First-principles data

r2SCAN+rVV10+SOC gives an Y substitutional on Nb (site 1 of 2) in HfNb2Si2C5 (space group Cm, no. 8) (1 out of 6) a density of states within about 0.4 eV of the Fermi energy of 0.311 states/eV per atom.

DFT (PBEsol) predicts that WTiSi3C5 (space group P3m1, no. 156) (remark: doubtful: the cell's symmetry or starting geometry may have kept it from a lower structure) has a density of states within about 0.4 eV of the Fermi energy of 0.314 states/eV per atom.

r2SCAN meta-GGA predicts that Ba2MgZn3Ga4 (space group C222, no. 21) has a density of states within about 0.4 eV of the Fermi energy of 0.486 states/eV per atom.

r2SCAN meta-GGA predicts that a neutral vacancy on the Cu sublattice in NbPtCu (space group P-6m2, no. 187) (cell size N_atoms = 36) has a density of states within about 0.4 eV of the Fermi energy of 0.595 states/eV per atom.